SrAg2GaSn [Imm2]; r²SCAN; resistivity times mean free path along worst axis: 17.4 ×10⁻¹⁶ Ω m²
Sr2MnReN4 [Pmmn]; r²SCAN; resistivity times mean free path along worst axis: 198 ×10⁻¹⁶ Ω m²
NbTa₂Ti₃C₆ [C2/m, no. 12]; r²SCAN; resistivity times mean free path along worst axis: 11.6 ×10⁻¹⁶ Ω m²
PtY₆O₁₂ [R-3, no. 148]; r²SCAN; resistivity times mean free path along worst axis: 282 ×10⁻¹⁶ Ω m²; spin polarisation of current: -100 %
GaZnBa [P-6m2, no. 187]; r²SCAN; resistivity times mean free path along worst axis: 49.1 ×10⁻¹⁶ Ω m²; spin polarisation of current: -11 %
BiBa₃ [P2₁/m, no. 11]; r²SCAN+rVV10; resistivity times mean free path along worst axis: 342 ×10⁻¹⁶ Ω m²; spin polarisation of current: -24 %
Ag₉Rh₄La₁₁ [Cmmm, no. 65]; r²SCAN; resistivity times mean free path along worst axis: 41.9 ×10⁻¹⁶ Ω m²
La₃Ba [P4/mmm, no. 123]; r²SCAN; resistivity times mean free path along worst axis: 39.5 ×10⁻¹⁶ Ω m²
Bi₄AgRh₃Ba₂ [P-4m2, no. 115]; r²SCAN+rVV10; resistivity times mean free path along worst axis: 31.5 ×10⁻¹⁶ Ω m²
AuAg₈Mg₂ [C2/m, no. 12]; r²SCAN; resistivity times mean free path along worst axis: 11.6 ×10⁻¹⁶ Ω m²
Au₃Pd₂Y₃ [P-62m, no. 189]; r²SCAN; resistivity times mean free path along worst axis: 17.2 ×10⁻¹⁶ Ω m²
AlNi₂Ca [Pmmn, no. 59]; r²SCAN; resistivity times mean free path along worst axis: 53.1 ×10⁻¹⁶ Ω m²
Zr₂As₅ [Cmcm, no. 63]; r²SCAN+rVV10; resistivity times mean free path along worst axis: 147 ×10⁻¹⁶ Ω m²
ZrSc₃B₈ [P6/mmm, no. 191]; r²SCAN; resistivity times mean free path along worst axis: 23.5 ×10⁻¹⁶ Ω m²
SbTe3 [Pmmm]; r²SCAN+rVV10; resistivity times mean free path along worst axis: 13.3 ×10⁻¹⁶ Ω m²
Rh₆Cr₅V [Immm, no. 71]; r²SCAN; resistivity times mean free path along worst axis: 17.2 ×10⁻¹⁶ Ω m²
In₃CuCa₃Ge₂ [P-62m, no. 189]; r²SCAN; resistivity times mean free path along worst axis: 39.7 ×10⁻¹⁶ Ω m²
Bi₂Ag₃Pd₄ [P-3m1, no. 164]; r²SCAN; resistivity times mean free path along worst axis: 22.4 ×10⁻¹⁶ Ω m²
Co₂LaB₂C [I4/mmm, no. 139]; r²SCAN; resistivity times mean free path along worst axis: 50.1 ×10⁻¹⁶ Ω m²
Ba2PtAg3 [Fmmm]; r²SCAN; resistivity times mean free path along worst axis: 42.7 ×10⁻¹⁶ Ω m²
Zn₉Ni₃Sc [C2/m, no. 12]; r²SCAN; resistivity times mean free path along worst axis: 17.6 ×10⁻¹⁶ Ω m²
Al₁₂GaMg₁₆ [Cm, no. 8]; r²SCAN; resistivity times mean free path along worst axis: 21.2 ×10⁻¹⁶ Ω m²
RuHf₆Te₂ [P-62m, no. 189]; r²SCAN; resistivity times mean free path along worst axis: 54.3 ×10⁻¹⁶ Ω m²
ZnAu₆La₂ [P-3m1, no. 164]; r²SCAN; resistivity times mean free path along worst axis: 16.0 ×10⁻¹⁶ Ω m²
RuFeNb₆ [I4/mmm, no. 139]; r²SCAN; resistivity times mean free path along worst axis: 16.4 ×10⁻¹⁶ Ω m²
AlGaZn₂Ti₂ [P-6m2, no. 187]; r²SCAN; resistivity times mean free path along worst axis: 40.0 ×10⁻¹⁶ Ω m²
MgLa₂Ge₃ [Pnma, no. 62]; r²SCAN; resistivity times mean free path along worst axis: 284 ×10⁻¹⁶ Ω m²
monostrontium ruthenate (SrRuO₃) [I4/mcm, no. 140]; r²SCAN; resistivity times mean free path along worst axis: 25.0 ×10⁻¹⁶ Ω m²; spin polarisation of current: -96 %
Cu5Al2Si [Pbam]; r²SCAN; resistivity times mean free path along worst axis: 13.8 ×10⁻¹⁶ Ω m²
Sn₂PtIrMg₄ [P-6m2, no. 187]; r²SCAN; resistivity times mean free path along worst axis: 293 ×10⁻¹⁶ Ω m²
Pr₅GeSi₂ [I4/mcm, no. 140]; r²SCAN; resistivity times mean free path along worst axis: 48.8 ×10⁻¹⁶ Ω m²; spin polarisation of current: 28 %
Al₂La₃Si₄ [C2/m, no. 12]; r²SCAN; resistivity times mean free path along worst axis: 23.8 ×10⁻¹⁶ Ω m²